Task: estimate the PET-OMat-S (machine-learned potential) result for Cu2CdGeSe3Te (space group Cm).
Answer: volume 25 Å³ per atom

Task: estimate the AM05+U result for Cu4MgMnS8Si2 (space group #6).
Answer: mean electron mass 1.05 electron masses

Task: estimate the r²SCAN result for Ti6Cd2Cu (space group Fmmm) (+1.5% uniaxial strain along [010]).
Answer: density of states within about 0.2 eV of the Fermi level 0.759 states/eV per atom

Q: What does PET-OMAD-S (machine-learned potential) give for AlGa2Ni2 (space group #164) ((0001) biaxial strain, ε = -0.5%)?
A: The energy relative to the unstrained cell is 0.565 meV/atom and the mean in-plane stress, positive in tension is -1.348 GPa.

Task: estimate the r²SCAN result for AlInPd2Ti2Zn2 (space group #115).
Answer: density 7.728 g/cm³, mean distance to the nearest neighbour 2.675 Å, lattice constant a 4.412 Å, lattice constant c 6.414 Å and mean distance from the Zn site to its 13 nearest neighbours 2.866 Å

Q: What does MACE-MPA-0 (machine-learned potential) give for Al3CoTi2 (space group #123)?
A: The shear modulus (Hill average) is 79.55 GPa, the Young's modulus (Hill average) is 202.3 GPa, the elastic constant C11 is 229.3 GPa, the elastic constant C12 is 90.85 GPa, the elastic constant C13 is 122.0 GPa and the elastic constant C33 is 199.5 GPa.

Q: What does HSE06+D3 give for Br5HfIRu (space group #8)?
A: The volume is 32 Å³ per atom.

Q: What does SevenNet-0+D3(BJ) (machine-learned potential) give for O6SbScSr2 (space group #148)?
A: The bulk modulus is 148 GPa.

Q: What does PBEsol give for AlFe4GaZr4 (space group #12)?
A: The bulk modulus is 158 GPa.

Q: What does HSE06 give for AgBaBiSr (space group #216) ((111) biaxial strain, ε = +4.5%)?
A: The lattice constant a is 8.444 Å, the density is 5.996 g/cm³, the mean distance to the nearest neighbour is 3.463 Å, the shortest distance from Ag to its first shell of neighbours is 3.428 Å, the longest distance from Ag to its first shell of neighbours is 3.730 Å and the strain normal to the (111) plane is -2.530 %.

Task: estimate the PBEsol result for NiSiO3 (nickel metasilicate) (space group #148).
Answer: largest spin moment on one atom 1.573 μB

Q: What does PBEsol give for CdMgO3Zn (space group #164) (remark: doubtful)?
A: The static permittivity is 19.